Computed values

According to TASK on r2SCAN geometries, GaN (P63mc) with Ge on 6.25% of the Ga sites (2.7×10²¹ cm⁻³) (periodic array of neutral dopants, at the undoped r2SCAN lattice, no spin-orbit coupling) (remark: the same calculation in HSE06 missed its lab check) has a theoretical change in the band gap on doping (between the host-like band edges) of -0.244 eV.
At the r2SCAN-D4//ωB97X-D3(BJ) level, the gas-phase dissociation AlMe2I → AlMeI + CH3 (remark: not checked against measurements) shows a bond dissociation energy at 0 K of 3.20 eV.
According to r2SCAN-D4/SMD//B3LYP-D4 with no outer waters, the aqueous-phase reaction of [Ni(NO3)(H2O)5]⁺ with NO3⁻ giving [Ni(NO3)2(H2O)4] + H2O (ligand, in any protonation state: nitrate) (remark: the same calculation in ωB97M-V/SMD missed its lab check; the method's mean absolute error on like measurements is 8.8 log units) has a log10 of the binding constant at 25 °C of 0.9.
At the ωB97X-D3(BJ) level, the reactant complex of the gas-phase oxidative addition W(CO)5 + CH3CH2I → W(C2H5)I(CO)5 (singlet) shows an entropy at 298 K and 1 bar relative to the separated reactants of -162.0 J/(mol K) and a total Hirshfeld charge on the first reactant's atoms of -0.26 e.
According to HSE06-D3(BJ)//r2SCAN+rVV10, the reaction Co(py)* + pyridine(g) → Co(py)2* (py = pyridine) at a top Co atom (originally bonded to 5 Cl) on CoCl2 (10-14) surface (simulation cell with a 1.49 nm² cross-section parallel to the surface) (remark: not checked against measurements) has a reaction energy of the ligand's uptake of -0.41 eV.
According to harmonic transition-state theory on rev-vdW-DF2, *CHCNCH → *CHCNC + *H on the Al/Ir-terminated IrAl(110) facet (remark: this method missed its lab check on barriers) has a log10 of the forward rate constant in s⁻¹ (200 °C) of 1.4, a log10 of the forward rate constant in s⁻¹ (300 °C) of 3.5, a log10 of the forward rate constant in s⁻¹ (400 °C) of 5.0 and a log10 of the backward rate constant in s⁻¹ (300 °C, per site at unit coverages) of 2.6.
According to DFT (r2SCAN), an O atom (bonded to 2 Ga and 1 Zn; 2.57 Å from the defect) at an O vacancy holding one H (charge +1; as H on metal; the missing O was bonded to 3 Ga; nearest metals Ga at 1.7 Å, Ga at 1.9 Å, Ga at 2.0 Å, Zn at 3.5 Å and Zn at 3.5 Å) in amorphous indium gallium zinc oxide with an atomic ratio of In:Ga:Zn = 1:3:2 (remark: such values missed their lab check; a learned potential made the glass) has a quadrupole coupling C_Q of ¹⁷O of 4.91 MHz and a field-gradient asymmetry η of 0.52.
At the DFT (LDA) level, cubic rocksalt (B1) AlN doped with germanium on 18.8% of the cation sites, charge-balanced by vacancies on 6.25% of the cation sites (zero stress, one Al36Ge9N48 special quasirandom structure (SQS)) (remark: not checked against measurements) shows a lattice constant a of 4.040 Å.
According to rev-vdW-DF2, the reaction Ir(chd)* → Ir(cyclo[CH2CHCHCHCHCH])* + H* on Ir(111) (chd: 1,3-cyclohexadiene) (remark: this method puts whole depositions too far uphill) has a reaction energy (each species adsorbed separately) of -0.08 eV.
According to DFT (r2SCAN), Al on the Si site at the (101) twin boundary in MnP-type NiSi (substitutional at the most open Si site, one solute per 1.01 nm²) (remark: not checked against measurements) has a segregation energy from a substitutional site in bulk NiSi (negative if bound) of -0.14 eV.
According to ωB97X-D3(BJ), gaseous ZnMe2(SMe2) (name: (dimethyl sulfide)dimethylzinc) has a Zn-C distance (center to ligand) of 1.966 Å, a Zn-S distance of 2.682 Å, a C-Zn-C angle of 163 degrees and a C-Zn-S angle of 99 degrees.
At the HISS level, Vac_Si in α-quartz SiO2 (total magnetization (μB): 1 for q = -1, 0 for q = -2, metastable minimum for q = -1) (remark: one charge is never the lowest (negative U); such values missed their lab check) shows a relaxation energy (charge -1, from the geometry of charge -2) of 1.42 eV, a Huang Rhys factor (charge -1, from the geometry of charge -2) of 30, an effective phonon energy (charge -1, along the -1/-2 configuration coordinate) of 39 meV, a relaxation energy (charge -2, from the geometry of charge -1) of 1.46 eV, a Huang Rhys factor (charge -2, from the geometry of charge -1) of 29 and an effective phonon energy (charge -2, along the -1/-2 configuration coordinate) of 43 meV.
At the RPBE//rev-vdW-DF2 level, the reaction (Cp)* → cyclo[CCHCHCHCH]* + H* on Si-terminated PtSi(011) (axes b < a < c) (remark: not checked against measurements) shows a reaction energy (each species adsorbed separately) of -0.25 eV.
At the PBEsol on r2SCAN+rVV10 geometries level, a vacuum-separated ZrO2 (100) slab containing 6 cation planes and constructed from the nonpolar orthorhombic structure (space group Pbcn) (H2O adsorbed on both surfaces at 2 per 29 Å² each, indexed to lattice parameters 5.0, 5.6 and 5.2 Å) (remark: the same calculation in r2SCAN+rVV10 missed its lab check; the Pbcn crystal isn't quite a minimum) shows a surface energy (mean of both faces, relative to the crystal and free H2O at 0 K) of -0.16 J/m² and an energy change from the bare film (per H2O taken up, negative if favorable) of -1.884 eV.
According to rev-vdW-DF2//r2SCAN+rVV10, MoCl5 adsorbed on a full inhibitor layer of butanal (bound by butanal → C4H7O* + ½ H2; 5.6 per nm²), less one molecule per cell, on TiN (100), bare (cell footprint 1.78 nm²) (remark: not checked against measurements; its electronic state is in doubt; the adsorbed precursor is ionized, so this holds only at about one per cell) has a molecular adsorption energy (negative if bound) of -1.33 eV.
At the hybrid DFT (HSE06) level, Ta_i in β-Si3N4 [P6_3/m, #176] (Q = +1, S = 1, ~S6) shows a net spin on all the N atoms of 0.37 electrons, a net spin on all the Si atoms of 0.15 electrons and a net spin on all the Ta atoms of 1.48 electrons.